Simulation summary

When Co/Si-terminated CoSi(100) with H in a subsurface interstitial position (areal hydrogen concentration 1.3 nm⁻², lowest-energy configuration with the atom 2.15–4.3 Å below the surface) is calculated with r2SCAN+rVV10 on rescaled rev-vdW-DF2 geometries (remark: the same calculation in rev-vdW-DF2 missed its lab check on pure metals; the slab may have a lower magnetic state; the clean slab may be magnetic), the absorption energy (H taken from gaseous ½ H2, negative if exothermic) is 0.81 eV.